DFT results

DFT-r2SCAN gives Ca2RhNbO6 (P2_1/c) (calculated at 600 K) a lattice thermal conductivity (a) of 4.0 W/(m K), a lattice thermal conductivity (b) of 3.7 W/(m K) and a lattice thermal conductivity (c) of 3.9 W/(m K). r2SCAN+U and HSE06 gives CaMn2SnO6 (R3) an electronic permittivity of 5.92, an ionic permittivity of 8.23, a refractive index of 2.43, a birefringence of 0.146, a reflectance below the gap of 0.174 and an electronic polarisability of 17.3 Å³ per formula unit.